Be-doped SiGe (F-43m, 6.25% of Si sites substituted, 1.5×10²¹ cm⁻³), ordered alloy, periodic array of neutral dopants, at the undoped r2SCAN lattice, no spin-orbit coupling | LAK on r2SCAN geometries (remark: not checked against measurements) | p/N_A 2
InAlP2 in space group P-4m2 doped to 6.8×10²⁰ cm⁻³ with C on the P sublattice (3.12% of sites), ordered alloy, periodic array of neutral dopants, at the undoped r2SCAN lattice, no spin-orbit coupling | LAK on r2SCAN geometries (remark: not checked against measurements) | p/N_A 1